Simulation summary

crystal	symmetry	system	method	remark	surface energy [J/m²]
Al2BP3	Imm2	(100) face, slab thickness = 3.6 Å	DFT (r2SCAN)	-	0.76
InAl3As3Sb	Cm	(010) face, slab thickness = 8.3 Å	DFT-LDA	doubtful: it includes the strain energy of another functional's geometry	0.75
titanium niobium nitride Ti2Nb3N5	I4/mmm	(110) face, slab thickness = 6.5 Å	hybrid DFT (HSE06)	doubtful: it includes the strain energy of another functional's geometry	1.46
scandium bismuth selenide ScBiSe	P4/nmm	(110) face, slab thickness = 10.8 Å	DFT-LDA	doubtful: it includes the strain energy of another functional's geometry	0.54